First-principles data

Bi3SbSe6, 2D form, -1% uniaxial strain in its plane, at right angles to a shortest lattice vector by PBEsol → electron affinity 5.05 eV
W2SeTe3, 2D form by PW91 (remark: doubtful) → electron affinity 3.66 eV
SnO, 2D form, -1.5% uniaxial strain along a shortest lattice vector by LDA → electron affinity 2.74 eV
HfZrS4, 2D form by HSE06@PBE → electron affinity 4.80 eV